r2SCAN+rVV10 run on Ag₃BrCl₃ (space group P2₁/m) finished: field gradient Vzz (Br) = 38.4 ×10²¹ V/m², field gradient's asymmetry (Br) = 0.81, quadrupole coupling size (Br) = 286 MHz, highest NQR line (Br) = 158 MHz
r2SCAN meta-GGA run on Y₂WMoC₃ (space group Cm) finished: field gradient Vzz (W) = -20.6 ×10²¹ V/m², field gradient's asymmetry (W) = 0.18, field gradient Vzz (Mo) = -8.17 ×10²¹ V/m², field gradient's asymmetry (Mo) = 0.29, quadrupole coupling size (Mo) = 4.35 MHz, highest NQR line (Mo) = 1.28 MHz
r2SCAN meta-GGA run on Sc₄GeAsSe₂ (space group P2/m) finished: field gradient Vzz (As) = 0.39 ×10²¹ V/m², field gradient's asymmetry (As) = 0.45, quadrupole coupling size (As) = 2.91 MHz, highest NQR line (As) = 1.50 MHz
r2SCAN meta-GGA run on Ho5NiPb3 (space group P63/mcm) finished: field gradient Vzz (Ni) = -2.25 ×10²¹ V/m², field gradient's asymmetry (Ni) = 0.00, quadrupole coupling size (Ni) = 8.80 MHz, highest NQR line (Ni) = 4.40 MHz, field gradient Vzz (Pb) = 29.6 ×10²¹ V/m², field gradient's asymmetry (Pb) = 0.30